- MgZnGa [P-6m2]: PBEsol+D3(BJ) (remark: doubtful: it includes the strain energy of another functional's geometry) formation energy -0.12 eV/atom
- HfZrN [P3m1], (11-20) surface, 8.1 Å film: HSE06 hybrid DFT (remark: doubtful: it includes the strain energy of another functional's geometry) surface energy 2.19 J/m2
- BaPdN [P4_2/mmc], O_N center, 1 in 8: DFT (PBEsol) density of states within about 0.4 eV of the Fermi level 0.453 states/eV per atom
- Cu2CdSiS2Se2 [C2], Sb_Cd center, 1 in 4: PET-OMat-S+D3(BJ) (machine-learned potential) substitution energy 2.01 eV
- ScRhCuSi2 [I-4m2], (100) surface, 7.7 Å film: HISS calculated band gap 0.00 eV
- GaAl5As5Sb [P3m1], Se_Sb center, 1 in 4: PET-MAD-S 1.6 (machine-learned potential) substitution energy -1.27 eV
- Mn4GaAl5 [C2/m], (100) surface, 17.7 Å film: AM05 work function 4.23 eV
- InGa3Al2N6 [C2]: r2SCAN+D3(BJ) (remark: doubtful: it includes the strain energy of another functional's geometry) formation energy -0.89 eV/atom
- La2RhAl4Ge2 [I4/mmm], (100) surface, 6.4 Å film: PET-OMAD-S (machine-learned potential) surface energy 1.15 J/m2
- CaGa3Al [I4mm], neutral Ca vacancy, 25-atom cell: DFT-LDA density of states within about 0.4 eV of the Fermi level 0.294 states/eV per atom
- Yb2Sn [P6_3/mmc], neutral Sn_Yb center (11-fold site), 36-atom cell: DFT (PBEsol) density of states within about 0.4 eV of the Fermi level 0.223 states/eV per atom
- NiAgCu5 [I4mm]: r2SCAN meta-GGA density of states within about 0.2 eV of the Fermi level 0.397 states/eV per atom